{"formula": "CuH", "sg": "#186", "xc": "r2SCAN with independent particles and HSE06's gap", "theoretical maximum solar cell efficiency for a film 50 nm thick [%]": 5.3}
{"formula": "SbPTe3", "sg": "#160", "xc": "an independent-particle absorption spectrum (r2SCAN+rVV10, shifted to HSE06's gap)", "theoretical maximum solar cell efficiency for a film 50 nm thick [%]": 9.5, "Δn(589 nm)": 1.069, "refractive index n (λ = 589 nm)": 4.63, "calculated offset of the absorption edge above E_g [eV]": 0.01}
{"formula": "ZrBrCl", "sg": "#160", "xc": "an independent-particle absorption spectrum (r2SCAN+rVV10, shifted to HSE06's gap)", "theoretical maximum solar cell efficiency for a film 50 nm thick [%]": 11.5, "Δn(589 nm)": 3.088, "refractive index n (λ = 589 nm)": 4.82, "calculated offset of the absorption edge above E_g [eV]": 0.72}
{"formula": "RbPd2Se3", "sg": "R-3m", "xc": "r2SCAN with independent particles and HSE06's gap", "theoretical maximum solar cell efficiency for a film 50 nm thick [%]": 23.8}
{"formula": "LiMo2Te4F", "sg": "#194", "xc": "an independent-particle absorption spectrum (r2SCAN+rVV10, shifted to HSE06's gap)", "theoretical maximum solar cell efficiency for a film 50 nm thick [%]": 22.9, "Δn(589 nm)": 1.663, "refractive index n (λ = 589 nm)": 4.46, "calculated offset of the absorption edge above E_g [eV]": 0.11}
{"formula": "Rb2AgAuH6", "sg": "#139", "xc": "r2SCAN with independent particles and HSE06's gap", "theoretical maximum solar cell efficiency for a film 50 nm thick [%]": 4.2}
{"formula": "CsAuBr2Cl", "sg": "#139", "xc": "an independent-particle absorption spectrum (r2SCAN+rVV10, shifted to HSE06's gap)", "theoretical maximum solar cell efficiency for a film 50 nm thick [%]": 21.2, "Δn(589 nm)": 0.919, "refractive index n (λ = 589 nm)": 1.13, "calculated offset of the absorption edge above E_g [eV]": 0.04}
{"formula": "AsPSe3", "sg": "P3", "xc": "an independent-particle absorption spectrum (r2SCAN+rVV10, shifted to HSE06's gap)", "theoretical maximum solar cell efficiency for a film 50 nm thick [%]": 25.1, "Δn(589 nm)": 0.859, "refractive index n (λ = 589 nm)": 5.34, "calculated offset of the absorption edge above E_g [eV]": 0.06}